Computed values

When Cd3HgZn4S8 (space group R3m) is calculated with Stillinger-Weber (force field), the bulk modulus B is 81 GPa. When gallium(III) antimonide (space group Fm-3m) is calculated with r²SCAN, the bulk modulus B is 64 GPa. In the lab, GaSb (F-43m) shows a bulk modulus of 56 GPa (polycrystal, 298 K). We ran PBEsol on PtAgIr6 (space group P4/mmm) and found that its bulk modulus B is 327 GPa. We ran SevenNet-0 (machine-learned potential) on Ba3Bi2P4 (space group C2/c) (remark: doubtful: it relaxed to a cell whose proportions differ from the given one's by over 8%) and found that its bulk modulus B is 35 GPa. When Rb2CaMgSb2 (space group Ima2) is calculated with PET-MAD-S 1.6 (machine-learned potential), the bulk modulus B is 20 GPa. When CsZn2I5 (space group C2) is calculated with r²SCAN, the bulk modulus B is 8 GPa. When Fe4PtPd3 (space group P4/mmm) is calculated with PET-OMat-S (machine-learned potential), the bulk modulus B is 151 GPa. We ran r²SCAN on CdZn3S3Se (space group Cm) (lattice parameters set to MgZn3S3Se values) and found that its bulk modulus B is 78 GPa. We ran SevenNet-0 (machine-learned potential) on ScNiCuAl (space group P-3m1) and found that its bulk modulus B is 108 GPa. When La4Ir3Ge (space group Pmm2) is calculated with MACE-MPA-0 (machine-learned potential), the bulk modulus B is 76 GPa. When Er2CCl2 (space group P-3m1) is calculated with MACE-MPA-0+D3(BJ) (machine-learned potential), the bulk modulus B is 36 GPa. We ran PET-MAD-S 1.6 (machine-learned potential) on niobyl arsenate (space group P4/nmm) and found that its bulk modulus B is 95 GPa. When CaAuAg3 (space group I4mm) is calculated with PBEsol, the bulk modulus B is 77 GPa. We ran PET-OMAD-S (machine-learned potential) on AlW5 (space group C2/m) and found that its bulk modulus B is 254 GPa. We ran PET-MAD-S 1.6 (machine-learned potential) on InSeS (space group P21/c) and found that its bulk modulus B is 33 GPa. When NaNbO2 (space group P-6m2) is calculated with MACE-MPA-0 (machine-learned potential), the bulk modulus B is 140 GPa. We ran r²SCAN on Cs2KIrO6 (space group Fm-3m) and found that its bulk modulus B is 41 GPa. We ran r²SCAN on titanyl fluoride (space group Cmmm) (lattice parameters set to NbOF2 values) and found that its bulk modulus B is 76 GPa. When Ni2Ti3O8 (space group C2/m) is calculated with SevenNet-l3i5 (machine-learned potential), the bulk modulus B is 124 GPa. We ran MACE-MPA-0 (machine-learned potential) on NbWMn2 (space group Fm-3m) and found that its bulk modulus B is 263 GPa. We ran PET-OMat-S (machine-learned potential) on YTlSeTe (space group P-6m2) and found that its bulk modulus B is 34 GPa. We ran PBEsol on Fr4ZnP2 (space group R-3m) and found that its bulk modulus B is 15 GPa. When Ti2NbMn3 (space group P4/mmm) is calculated with PET-OMat-S (machine-learned potential), the bulk modulus B is 171 GPa. We ran r²SCAN on LaPd3Ge (space group Imma) and found that its bulk modulus B is 100 GPa. When Au2InSn4 (space group R-3m) is calculated with r²SCAN, the bulk modulus B is 64 GPa. We ran r²SCAN on CaMgSb2 (space group I4/mmm) and found that its bulk modulus B is 40 GPa. When C28F14O6 (space group P21/c) is calculated with rVV10, the bulk modulus B is 11 GPa. When CdAlPTe (space group R3m) is calculated with r²SCAN, the bulk modulus B is 60 GPa. When CrIr3 (space group Pm-3m) is calculated with r²SCAN, the bulk modulus B is 315 GPa. We ran MACE-MPA-0 (machine-learned potential) on Cs2NaTa3O9 (space group P-3m1) and found that its bulk modulus B is 174 GPa. When MnFeCoPt (space group I-4m2) (lattice parameters set to MnFeCoNi values) is calculated with SevenNet-l3i5 (machine-learned potential), the bulk modulus B is 397 GPa. When TiW6Al (space group R-3m) is calculated with PET-OMat-S (machine-learned potential), the bulk modulus B is 243 GPa.